Calculated properties

Calculations on F on O's site next to interstitial H in α-quartz SiO2 in P3221 (charge +1, spin 1/2, about C1 symmetry, nucleus: O with 2 Si at 1.61 to 1.62 Å, 2.27 Å from the atom with the most spin) with HSE06 hybrid DFT (remark: this charge is never the stable one) yield a p contribution to the site's PAW-sphere spin magnetisation of 0.024 electrons.